Calculated properties

| Compound | Functional | Remark | Energy of dissociation at 0 K [eV] |
|---|---|---|---|
| gas-phase dissociation SnMe3(SMe)⁻ → SnMe3⁻ + SMe | ωB97M-V//ωB97X-D3(BJ) | not checked against measurements; the ion is at best metastable | 1.39 |
| the gas-phase dissociation Al(CH2Ph)Cl2⁻ → Al(CH2Ph)Cl⁻ + Cl | ωB97M-V//ωB97X-D3(BJ) | not checked against measurements | 4.18 |
| the gas-phase dissociation SiClBr3⁺ → SiClBr2 + Br⁺ | ωB97M-V//ωB97X-D3(BJ) | not checked against measurements | 5.14 |
| gas-phase dissociation Zr(iPr)(OMe)3⁺ → Zr(OMe)3⁺ + iPr | ωB97M-V//ωB97X-D3(BJ) | not checked against measurements | 1.42 |